| formula | space group | case | functional | remark | result |
|---|---|---|---|---|---|
| NaBaAgHfS4 | I-4 | - | PBEsol | - | mean electron effective mass 1.03 electron masses |
| trigonal In2AlSbAs2 | P-3m1 | - | BEEF-vdW | - | density of states within about 0.2 eV of the Fermi level 0.502 states/eV per atom |
| MoPd7 | P-6m2 | - | SevenNet-l3i5 (machine-learned potential) | without LO-TO splitting | highest zone-center phonon frequency 201 cm⁻¹ |
| monoclinic CdAsI | P21/m | ε_biax = -3% in the (001) plane | rVV10 | - | lattice constant a 4.390 Å; lattice constant b 4.034 Å; lattice constant c 11.68 Å; density 5.138 g/cm³; mean distance to the nearest neighbour 2.679 Å; shortest distance from Cd to its first shell of neighbours 2.680 Å |